DFT results

| Crystal | Symmetry | Functional | Remark | Energy relative to the Fddd phase [meV/atom] |
|---|---|---|---|---|
| NbSn2 | P6422, hexagonal | TM | doubtful: it includes the strain energy of another functional's geometry | -30.52 |